Within r²SCAN, ThMgSbN (P4/nmm) is found to have a shear modulus μ of 42 GPa and a Young's modulus of elasticity of 106 GPa.
Within r²SCAN, ReMoSi3 (I4mm, no. 107) is found to have a formation energy from the elements of -0.28 eV per atom.
Within r²SCAN, Cu16Ti3O (P-3, no. 147) is found to have a mass density of 8.21 g cm⁻³, an E_hull (compound itself excluded from the hull) of 63 meV/atom, a cohesive energy (E_coh) of 4.22 eV per atom and a density of states at the Fermi level of 0.39 per eV per atom.
Within RPBE, the (112) SnInPdRhBa surface (P4/nmm, no. 129) is found to have a RPBE adsorption energy of O of 0.06 eV, a RPBE adsorption energy of CO of -1.55 eV and an E_ads(O) − E_ads(CO) (RPBE) of 1.61 eV.
Within r²SCAN+rVV10, BeSiP2 (Pna2_1, no. 33) is found to have a V/N of 16.6 Å3/atom.
Within r²SCAN+rVV10, the (110) TlPSeS2 surface (Immm, no. 71) is found to have an ionization energy of 5.77 eV.
Ta7Ba2O9S (P4/nmm, no. 129) was studied in r²SCAN, where its bulk modulus B0 equals 160 GPa.
CuZnAl2Si3BN8 (Pc) was studied in HSE, where its V/N equals 9.4 Å3/atom.